Computed values

* SnSi6Ge7 (space group C2), ε_biax = -0.5% in the (100) plane: GFN1-xTB (tight binding) elastic strain energy 0.452 meV/atom, average of the two in-plane principal stresses (tension taken as positive) -0.610 GPa
* cubic aluminium nitride (space group F-43m), uniaxial [111] strain of +0.75%: MEAM (force field) elastic strain energy 0.474 meV/atom, uniaxial normal stress (compression negative) 1.960 GPa
* carborundum (space group Imm2), ε_biax = -1.5% in the (001) plane: GFN1-xTB (tight binding) elastic strain energy 5.115 meV/atom, average of the two in-plane principal stresses (tension taken as positive) -4.773 GPa
* cubic caesium lead bromide (space group Pm-3m), applied [001]–[110] shear of +1.5%: PET-OMat-S (machine-learned potential) elastic strain energy 0.129 meV/atom, σ_shear 0.060 GPa
* LaOBiS2, ultrathin sheet, biaxial in-plane strain ε = -0.8%: DFT-PBE elastic strain energy 1.673 meV/atom, mean in-plane stress (σ_xx + σ_yy)/2 (negative in compression) -1.850 N/m
* Ta3W4Ag (space group Pm), uniaxial [010] strain of +0.5%: EAM (force field) elastic strain energy 0.379 meV/atom, uniaxial normal stress (compression negative) 1.409 GPa
* Cr2VAs2I2 (space group C2/m), ε_biax = -2% in the (001) plane: SevenNet-0 (machine-learned potential) (remark: doubtful: the cells may differ in a second way, such as a distortion that only some of them made, so their differences needn't come from the stated change) elastic strain energy 5.967 meV/atom, average of the two in-plane principal stresses (tension taken as positive) -1.927 GPa
* ordered SnS0.25Se0.5Te0.25 (space group Pmm2), (001) in-plane biaxial strain of +2%, no out-of-plane cell relaxation: PET-MAD-S 1.6 (machine-learned potential) elastic strain energy 10.56 meV/atom, average of the two in-plane principal stresses (tension taken as positive) 1.983 GPa